Crystal & Functional & Remark & d$_{min}$(adatom–O) at the lowest-energy adsorption site [Å] & Adatom z coordinate at its ground-state site, with the clean surface's topmost atom at z = 0 [Å] & Bader charge in the ground-state adsorption site [e] & Absolute Hirshfeld spin moment of the adatom at its most stable site [μ_B] \\
\hline
isolated Y atom adsorbed on the bare (101) facet of anatase TiO$_2$ & r2SCAN+rVV10 & a lower site may have been missed; the adatom is metastable, as it's lower once it enters or rearranges the surface & 2.10 & 0.74 & 2.15 & 0.00 \\